Within r2SCAN, Rb3AgPu2O9 (space group P-3m1) is found to have an average volume per atom of 15.9 Å³ per atom.
Within r2SCAN+rVV10, triclinic C$_7$H$_{10}$ClN$_3$O$_3$S (space group P-1) is found to have an average volume per atom of 10.3 Å³ per atom.
tetragonal Zr$_4$HfScSi$_4$ (space group P4/m) was studied in r2SCAN, where its average volume per atom equals 18.6 Å³ per atom.
cubic Zn$_{20}$Ru$_2$Y (space group Fd-3m) was studied in r2SCAN, where its average volume per atom equals 15.1 Å³ per atom.
Within r2SCAN+rVV10, triclinic C$_8$H$_{20}$S$_2$Si$_2$ (space group P-1) is found to have an average volume per atom of 9.9 Å³ per atom.
Within r2SCAN, monoclinic NbHf$_2$ScN$_4$ (space group P2/m) is found to have an average volume per atom of 11.3 Å³ per atom.
hexagonal Cu$_3$Ta$_2$Ge (space group P6$_3$/mmc) was studied in r2SCAN, where its average volume per atom equals 13.8 Å³ per atom.
Within r2SCAN, monoclinic OsZnCa$_2$O$_6$ (space group P2$_1$/c) is found to have an average volume per atom of 11.5 Å³ per atom.
Within r2SCAN, cubic PuPrRb$_2$O$_6$ (space group Fm-3m) is found to have an average volume per atom of 16.9 Å³ per atom.
Within r2SCAN, YCuSnS3 (space group Pnma) is found to have an average volume per atom of 20.7 Å³ per atom.
Within r2SCAN, Zr2CoNi (space group Amm2) is found to have an average volume per atom of 16.4 Å³ per atom.
tetragonal NbFr$_3$F$_8$ (space group I-42m) was studied in r2SCAN, where its average volume per atom equals 20.4 Å³ per atom.